reaction Ir(EtCp)(chd)* → Ir(EtCp)* + chd* on Ir(111) precovered with 1.2 (EtCp) per nm², 1.61 nm² cell, chd: 1,3-cyclohexadiene by harmonic transition-state theory on rev-vdW-DF2 (remark: this method missed its lab check on clean surfaces' barriers; may be too fast, as any rise to the separated fragments isn't counted) -> 200 °C forward rate constant, log10(k/s⁻¹) -16.7, 300 °C forward rate constant, log10(k/s⁻¹) -11.8, 400 °C forward rate constant, log10(k/s⁻¹) -8.3, log10 γ (reaction probability per gas-phase collision with the surface, no blocking by the layer, 300 °C) -21.0
the reaction CH3N* → CH2N* + H* on Ru(10-11) by harmonic transition-state theory on RPBE//rev-vdW-DF2 -> 200 °C forward rate constant, log10(k/s⁻¹) 5.0, 300 °C forward rate constant, log10(k/s⁻¹) 6.3, 400 °C forward rate constant, log10(k/s⁻¹) 7.3, lg(k$_{rev}$/s⁻¹) at 300 °C, site-normalised, unit coverages 7.3
surface reaction cyclo[CH$_2$CHCHCH$_2$CHCHCHCH](ads) → cyclo[CH$_2$CHCHCHCHCHCHCH](ads) + H(ads) on Cu(111) by harmonic transition-state theory on rev-vdW-DF2 (remark: this method missed its lab check on barriers) -> 200 °C forward rate constant, log10(k/s⁻¹) 7.4, 300 °C forward rate constant, log10(k/s⁻¹) 8.6, 400 °C forward rate constant, log10(k/s⁻¹) 9.4, lg(k$_{rev}$/s⁻¹) at 300 °C, site-normalised, unit coverages 6.2, log10 of the reactive sticking probability at 300 °C -2.1
dissociation of adsorbed SiCl$_3$CH$_3$ into adsorbed CH$_3$ and SiCl$_3$ on the Si-terminated TaSi$_2$(10$\bar{1}$2) surface by harmonic transition-state theory on RPBE//rev-vdW-DF2 (remark: the reactant is unbound in this method, so this means little) -> 200 °C forward rate constant, log10(k/s⁻¹) -8.3, 300 °C forward rate constant, log10(k/s⁻¹) -4.8, 400 °C forward rate constant, log10(k/s⁻¹) -2.3
*CCHCHC + *O → *CCHCC + *OH on W(110) by harmonic transition-state theory on rev-vdW-DF2 (remark: this method missed its lab check on barriers) -> log10 of the forward rate constant in site⁻¹ s⁻¹ at 200 °C and unit coverages -10.2, log10 of the forward rate constant in site⁻¹ s⁻¹ at 300 °C and unit coverages -6.1, log10 of the forward rate constant in site⁻¹ s⁻¹ at 400 °C and unit coverages -3.2, lg(k$_{rev}$/s⁻¹) at 300 °C, site-normalised, unit coverages 4.5
reaction Al(CH3CH(CH2)CH3)3Cl* + Cu* → Al(CH3CH(CH2)CH3)2Cl* + Cu(CH3CH(CH2)CH3)* on Al-terminated θ-CuAl2(001) by harmonic transition-state theory on RPBE//rev-vdW-DF2 (remark: the surface itself rearranges; the saddle is only one stage's, and another may be higher; DFT didn't follow the whole path; the saddle is mainly another motion than the bond's breaking) -> log10 of the forward rate constant in site⁻¹ s⁻¹ at 200 °C and unit coverages 9.5, log10 of the forward rate constant in site⁻¹ s⁻¹ at 300 °C and unit coverages 10.2, log10 of the forward rate constant in site⁻¹ s⁻¹ at 400 °C and unit coverages 10.7
reaction Hf(N(CH3)2)2N* + H* → Hf(N(CH3)2)N* + HN(CH3)2* on Hf/N-terminated HfN(100) by harmonic transition-state theory on rev-vdW-DF2 (remark: this method missed its lab check on barriers; the program warned about an electronic state; the saddle is only one stage's, and another may be higher; a much lower path may exist; DFT didn't follow the whole path) -> log10 of the forward rate constant in site⁻¹ s⁻¹ at 200 °C and unit coverages -12.9, log10 of the forward rate constant in site⁻¹ s⁻¹ at 300 °C and unit coverages -8.3, log10 of the forward rate constant in site⁻¹ s⁻¹ at 400 °C and unit coverages -5.2, lg(k$_{rev}$/s⁻¹) at 300 °C, site-normalised, unit coverages 5.7
chlorine transfer from adsorbed SiCl$_3$OC(CH$_3$)(CHC(CH$_3$)(O)) to the Ru/Si-terminated (110) surface of CsCl-structured RuSi (forming SiCl$_2$OC(CH$_3$)(CHC(CH$_3$)(O))* + Cl*) by harmonic transition-state theory on r2SCAN+rVV10//rev-vdW-DF2 (remark: the same calculation in rev-vdW-DF2 missed its lab check on barriers; a lower, chelated state may have been missed) -> 200 °C forward rate constant, log10(k/s⁻¹) 4.6, 300 °C forward rate constant, log10(k/s⁻¹) 6.0, 400 °C forward rate constant, log10(k/s⁻¹) 6.9